Task: estimate the transition-state theory on ωB97M-V//r2SCAN+rVV10 result for diethylzinc adsorbed on a full inhibitor layer of aniline (bound by aniline + OH* → C6H6N* + H2O; 4.2 per nm²), less one molecule per cell, on amorphous HfO2 with 6.7 OH/nm² (slab cell with a surface area of 1.19 nm²) (remark: not checked against measurements; one patch of a glass that a learned potential made; with estimated vibrations).
Answer: Arrhenius desorption activation energy of the intact molecule at 250 °C 0.78 eV, log10 k_des (k_des in s⁻¹) for desorption of the intact molecule at 150 °C 7.7, log10 k_des (k_des in s⁻¹) for desorption of the intact molecule at 250 °C 9.5 and log10 k_des (k_des in s⁻¹) for desorption of the intact molecule at 350 °C 10.7